Simulation summary

Compound  Symmetry  System  Theory  Result
HgMgSe2  Pmc21, #26  +3.6% biaxial strain in the (001) plane  DFT (PBEsol)  energy relative to the unstrained cell 16.41 meV/atom; mean in-plane stress, positive in tension 2.584 GPa
Ga2Al2As3Sb  C2, #5  -2% biaxial strain in the (001) plane  DFT (PBEsol)  energy relative to the unstrained cell 7.541 meV/atom; mean in-plane stress, positive in tension -2.543 GPa
Hg5Se4Te  R3m, #160  -1.2% uniaxial strain along [0001]  DFT-LDA  energy relative to the unstrained cell 0.634 meV/atom; uniaxial stress, positive in tension -0.566 GPa
AuCu I  -  +2% uniaxial strain along [110]  PET-OMat-S (machine-learned potential)  energy relative to the unstrained cell 0.881 meV/atom; uniaxial stress, positive in tension 0.885 GPa
ZnMoO4  P21/c  -1.5% biaxial strain in the (001) plane, other dimensions held  DFT (PBEsol)  energy relative to the unstrained cell 1.025 meV/atom; mean in-plane stress, positive in tension -0.330 GPa
Ti2NiAu  P4mm, #99  +1.2% biaxial strain in the (100) plane  MACE-MPA-0 (machine-learned potential)  energy relative to the unstrained cell 2.199 meV/atom; mean in-plane stress, positive in tension 1.908 GPa
InGa3PSb2As  Pmm2, #25  -3% uniaxial strain along [001]  DFT (r2SCAN)  energy relative to the unstrained cell 4.978 meV/atom; uniaxial stress, positive in tension -1.944 GPa
Mg2CdZnTe4  Pmm2, #25  +3.38% shear strain between [010] and [100]  DFT (PBEsol)  energy relative to the unstrained cell 0.981 meV/atom; shear stress 0.290 GPa